We ran r²SCAN+D3(BJ) on P substituting for S in MoSSe in P-6m2 (12.5% P) (remark: doubtful: the k-mesh, or the interpolation on it, may be too coarse) and found that its average nearest-neighbor distance at the 3-coordinate dopant site is 2.421 Å.
When the (001) surface plane of monoclinic CoAs2 (cobalt diarsenide) in P2_1/c (thickness t = 10.6 Å) is calculated with PBEsol, the work function Φ is 4.85 eV.
When trigonal intermetallic CoPtCu in P3m1 is calculated with PBEsol, the density of states N(E) averaged over approximately EF ± 0.2 eV is 0.938 states/eV per atom, the mean Fermi velocity ⟨vF⟩ is 3.645 10⁵ m/s, the spin polarisation in the vicinity of the Fermi level is -63.24 % and the maximum site-projected spin moment is 1.744 Bohr magnetons.
We ran PBEsol on a rhombohedral TlBiSeTe(11-20) slab in R3m (thickness t = 8.7 Å) and found that its surface energy per unit area is 0.35 J/m2.
We ran r2SCAN on a MnP-type tungsten phosphide(001) slab (thickness t = 6.2 Å) and found that its density of states N(E) averaged over approximately EF ± 0.2 eV is 0.789 states/eV per atom.
We ran PBE on the (110) surface of Ti2HfCN2 in I4/mmm (8.9 Å film) and found that its surface energy per unit area is 1.18 J/m2.
When rhombohedral ScInO3 (scandium indium oxide) in R3c is calculated with MACE-MPA-0+D3(BJ) (machine-learned potential), the C44 is 74.11 GPa, the polycrystalline Poisson's ratio ν (Hill average) is 0.311, the aggregate compressional wave velocity VP is 6.929 km/s, the vt (polycrystal) is 3.628 km/s and the Debye temperature derived from elastic moduli is 522.1 K.
We ran TPSS on cubic Cr2VO4 (chromium vanadium oxide) in Fd-3m (remark: doubtful: it includes the strain energy of another functional's geometry) and found that its heat of formation is -1.90 eV/atom.
When arsenic on a lattice site in a sheet of C (carbon) (site fraction 1/32) is calculated with PBEsol, the maximum site-projected spin moment is 0.053 Bohr magnetons.
When a selenium substitutional on bromine in cubic CsK3Br4 (cesium potassium bromide) in Im-3m (12.5% Se substitution) is calculated with PBE, the net spin magnetic moment per cell is 1 Bohr magnetons and the maximum site-projected spin moment is 0.335 Bohr magnetons.
When tetragonal Na2CuInP2 (sodium copper indium phosphide) in P-4m2 is calculated with PET-OMat-S (machine-learned potential), the heat of formation is -0.27 eV/atom.
When the (11-20) surface plane of rhombohedral YAlO3 (yttrium orthoaluminate) in R-3c (thickness t = 5.3 Å) is calculated with LDA, the calculated band gap is 4.06 eV.
When Cd substituting for Zn in ZnN2H4Se in P21 (1 in 4) is calculated with PBEsol, the a-axis lattice constant is 3.924 Å, the unit-cell edge length b is 6.462 Å, the c is 7.275 Å, the mean distance between the dopant and the closest atom is 2.295 Å and the per-atom volume change ΔV/V0 is 3.462 %.
We ran revPBE on tetragonal intermetallic Au6InSn in P4/mmm and found that its density of states N(E) averaged over approximately EF ± 0.4 eV is 0.316 states/eV per atom.
When a neutral nitrogen interstitial in Al (aluminum) (pure-element reservoirs, 36-atom supercell) is calculated with MACE-MPA-0 (machine-learned potential), the formation enthalpy is -1.14 eV.
We ran PBEsol on a neutral lithium interstitial in orthorhombic Ge2Si in Imma (30-atom cell, Ge-rich growth conditions) and found that its formation enthalpy is 0.15 eV.
When a rhombohedral lithium niobate(11-20) slab in R3c (thickness t = 5.2 Å) is calculated with PBE, the mean distance to the closest neighbouring atom is 1.878 Å, the z_max − z_min of the slab's atomic positions is 4.408 Å and the minimum nearest-neighbour distance is 1.781 Å.
When the (11-20) surface plane of rhombohedral Sc3InN4 (scandium indium nitride) in R-3m (thickness t = 8.0 Å) is calculated with WC (remark: doubtful: it includes the strain energy of another functional's geometry), the surface energy per unit area is 2.68 J/m2.
We ran GFN1-xTB (tight binding) on triclinic SnGeSi4 in P-1 and found that its cell volume per atom is 23.7 Å³ per atom.
We ran PET-OMAD-S (machine-learned potential) on a monoclinic Al3NPSb(010) slab in Cm (thickness t = 3.6 Å) and found that its surface energy per unit area is 0.55 J/m2.
When a neutral Si vacancy (next to 3 Mo, 1 Ru and 4 Si) in RuMo3Si8 in Cmmm (24-atom cell) is calculated with PBEsol, the average outward displacement of the defect's nearest neighbors is -0.011 Å and the maximum atomic displacement in the host lattice is 0.156 Å.
When a two-dimensional structure of Pb6SnGeI16 is calculated with PBE+D3, the VBM depth below vacuum is 5.88 eV.
When the (11-20) surface plane of trigonal CdZnO2 (cadmium zinc oxide) in P3m1 (thickness t = 6.9 Å) is calculated with PBEsol, the electron affinity (EA) is 5.02 eV.
We ran PBE+D3(BJ) on a neutral sulfur vacancy in hexagonal NbWS2Se2 in P-6m2 (pure-element reservoirs, 24-atom supercell) and found that its formation enthalpy is 3.96 eV.